[r2SCAN+U shifted to the HSE06 gap] In₃CrF₆ (P4/mnc): static index of refraction (electronic only) = 2.04, electronic contribution to the dielectric constant = 4.15, refractive index n (λ = 589 nm) = 2.16, optical anisotropy Δn in the long-wavelength limit = 0.006, optical anisotropy Δn (589 nm) = 0.011, direct absorption onset at α = 1 μm⁻¹ = 3.42 eV